Crystal  Symmetry  System  Functional  Result
Mn3Ag2Cu5  P4/mmm  (001)-plane biaxial strain: +1.6%  DFT-LDA  density of states within about 0.2 eV of the Fermi energy 0.666 states/eV per atom; spin polarization near EF -59.38 %; maximum atom-resolved spin moment 3.191 μ_B
Be3Cu  C2/m  (010)-plane biaxial strain: -1%  DFT-LDA  density of states within about 0.2 eV of the Fermi energy 0.150 states/eV per atom; strain energy 0.921 meV atom⁻¹; ⟨σ∥⟩ (tension positive) -1.692 GPa
W7Mo  P-4m2  -  rVV10  density of states within about 0.2 eV of the Fermi energy 0.386 states/eV per atom
Co2SSe  P4mm  -  rev-vdW-DF2  density of states within about 0.2 eV of the Fermi energy 1.093 states/eV per atom; mean Fermi speed 2.325 10⁵ m/s; spin polarization near EF 24.53 %; maximum atom-resolved spin moment 0.213 μ_B